Simulation summary

thermal ALD of MoSi2 on Si-terminated hexagonal MoSi2(10-11) from MoOCl4, then Si2H6 (doses: 10 Pa for 2 s then 100 Pa for 10 s, with 5 s purges) was studied in a mean-field microkinetic model on r²SCAN+rVV10//rev-vdW-DF2 (worse than guessing on published processes) (remark: this model missed its lab check; some by-products' volatility is assumed; saturation is unsure, as dense layers rebuild the surface; no growth of MoSi2; that may be false, as this functional puts deposition too far uphill; the amount may depend on the film's assumed reach), where its net Mo growth per cycle (400 °C) equals -0.048 atoms/nm² and its net Si growth per cycle (400 °C) equals -0.096 atoms/nm².
Mo5Si3 grown by thermal ALD on Si-terminated Mo5Si3(110) from Mo((CH3)3CN)2(N(CH3)2)2 and SiH3Cl in sequence (doses: 10 Pa for 2 s then 100 Pa for 10 s, with 5 s purges) was studied in a mean-field microkinetic model on r²SCAN+rVV10//rev-vdW-DF2 (worse than guessing on published processes) (remark: this model missed its lab check; growth from the precursor alone may be false; the model has no sink for the precursor's carbon, so any that stays limits growth; some by-products' volatility is assumed; saturation is unsure, as dense layers rebuild the surface; no growth of Mo5Si3, with solid C favoured; that may be false, as this functional puts deposition too far uphill), where its net Mo growth per cycle (100 °C) equals 0.00 atoms/nm², its net Si growth per cycle (100 °C) equals 0.00 atoms/nm², its net Mo growth per cycle (200 °C) equals 0.00 atoms/nm² and its net Si growth per cycle (200 °C) equals 0.00 atoms/nm².
thermal ALD of Mo on Mo(111) from Mo(CH2CHCH2)Cp(CO)2, then O2 (doses: 10 Pa for 2 s then 100 Pa for 10 s, with 5 s purges) was studied in a mean-field microkinetic model on RPBE//rev-vdW-DF2 (worse than guessing on published processes) (remark: this model missed its lab check; the growth of metal is probably false, as such processes give oxides; the precursor already loosens a ligand as it lands; the model has no sink for the precursor's carbon, so any that stays limits growth; saturation is unsure, as dense layers rebuild the surface; self-limited growth; the outcome rests on a by-product's vapour pressure, which is very unsure), where its net Mo growth per cycle (300 °C) equals 2.7 atoms/nm².
thermal (non-plasma) ALD of Mo2N on the Mo/N-terminated β-Mo2N(001) surface, MoCl4 first, then H2, then NH3 (doses: 10 Pa for 2 s then 100 Pa for 10 s then 100 Pa for 10 s, with 5 s purges) was studied in a mean-field microkinetic model on r²SCAN+rVV10//rev-vdW-DF2 (worse than guessing on published processes) (remark: this model missed its lab check; the model lacks some of a nitride's states, so a lack of growth may be false; saturation is unsure, as dense layers rebuild the surface; no growth of Mo2N; that may be false, as this functional puts deposition too far uphill), where its net Mo growth per cycle (400 °C) equals 0.12 atoms/nm² and its net N growth per cycle (400 °C) equals 0.12 atoms/nm².